DFT-r2SCAN run on monoclinic Ba₂F₈Ir in C2/m, monoclinic finished: quadrupole coupling size (Ir) = 767 MHz, highest NQR line (Ir) = 406 MHz
DFT-r2SCAN run on monoclinic CoGa₂La₃ in C2/c, monoclinic finished: elastic constant (C11) = 84.3 GPa, elastic constant (C12) = 39.9 GPa, elastic constant (C13) = 31.8 GPa, elastic constant (C22) = 99.6 GPa, elastic constant (C23) = 44.3 GPa, elastic constant (C33) = 89.8 GPa
r2SCAN+U run on cobaltkieserite (CoSO₄·H₂O), T/K = 300 finished: lattice thermal conductivity = 4.1 W/(m K), isotopically pure lattice thermal conductivity = 4.1 W/(m K), lattice thermal conductivity in 100 nm grains = 3.3 W/(m K), lattice thermal diffusivity = 1.7 mm²/s, heat capacity weighted anharmonic linewidth percent of frequency = 2.4
r2SCAN+U run on monoclinic Fe₂IrO₉Sr₃ in C2/m, monoclinic finished: field gradient Vzz (Ir) = -2.69 ×10²¹ V/m², field gradient's asymmetry (Ir) = 0.89, quadrupole coupling size (Ir) = 53.2 MHz, highest NQR line (Ir) = 29.9 MHz
HSE06 with spin–orbit coupling run on rhombohedral GeSnTe₂ in R3m, rhombohedral finished: undoped Seebeck coefficient with scattering by density of states (300 K) = -2 μV/K
DFT-r2SCAN run on triclinic Al₂SSe₃Zn in P1, triclinic finished: rms displacement along one axis at 0 K (Zn) = 0.049 Å, rms displacement along one axis at 0 K (Al) = 0.052 Å, rms displacement along one axis at 0 K (Se) = 0.043 Å, rms displacement along one axis at 0 K (S) = 0.052 Å
r2SCAN with spin–orbit coupling run on monoclinic MnO₆TeZn₂ in C2/c, monoclinic finished: orbital moments (spins along b, Mn) = 0.001 μB, orbital moments (spins along [1 0 0.43], Mn) = 0.002 μB
r2SCAN with spin–orbit coupling run on orthorhombic Fe₅V₃ in Cmmm, orthorhombic finished: magnetic anisotropy constant = 0.0034 MJ/m³, magnetic anisotropy energy = 0.0003 meV per magnetic atom
r2SCAN with spin–orbit coupling run on tetragonal Cr₃NPt in P4̄m2, tetragonal finished: orbital moments (spins along c, Pt) = -0.012 μB, orbital moments (spins along a, Pt) = 0.002 μB
r2SCAN+U run on rhombohedral Eu₃P₂S₈ in R3̄c, rhombohedral finished: Curie temperature = 1.5 K, mean field temperature = 2.3 K, Curie Weiss temperature = 2.3 K, magnon bandwidth = 0.30 meV, spin wave stiffness = 0.52 meV Å², exchange stiffness = 0.01 pJ/m
r2SCAN shifted to the HSE06 gap run on triclinic Ag₇F₁₂Y in P1̄, triclinic finished: refractive index at long wavelengths = 1.92, electronic permittivity = 3.71, refractive index at 589 nm = 2.12, birefringence at long wavelengths = 0.403, birefringence at 589 nm = 1.096, onset of direct absorption at 1 per μm = 1.85 eV
DFT-HSE06 run on 3R-S₂W, F(S) center, Wyckoff site 3a, x = 0, y = 0, z = 0.42 finished: transition level above valence band (+1/0) = 0.73 eV, transition level below conduction band (+1/0) = 0.88 eV, transition level above valence band (0/-1) = 1.31 eV, transition level below conduction band (0/-1) = 0.30 eV
r2SCAN with spin–orbit coupling run on monoclinic C₁₀H₁₀Br₄MnN₂ in C2/c, monoclinic finished: orbital moments (spins along [1 0 −0.72], Mn) = 0.014 μB, orbital moments (spins along b, Mn) = 0.012 μB
DFT-r2SCAN run on tetragonal CrMnRuSi in I4̄m2, tetragonal finished: states at the Fermi level = 0.44 per eV per atom
DFT-r2SCAN run on ZnAu2O4 in I41/amd finished: quadrupole coupling size (Au) = 131 MHz, highest NQR line (Au) = 65.7 MHz
r2SCAN+rVV10 run on orthorhombic AgBa₂P₃ in Fmmm, orthorhombic finished: energy of formation = -0.81 eV/atom